Simulation summary

With r2SCAN+rVV10, we obtain for LuOCl [R-3m] a zz component of the Lu electric-field-gradient tensor in its principal axis system of 4.61 ×10²¹ V/m², an asymmetry parameter of the electric field gradient at Lu of 0.00, a magnitude of the Lu quadrupole coupling constant of 389 MHz, a highest ν_NQR(Lu) of 83.4 MHz, a zz component of the O electric-field-gradient tensor in its principal axis system of -1.63 ×10²¹ V/m² and an asymmetry parameter of the electric field gradient at O of 0.00.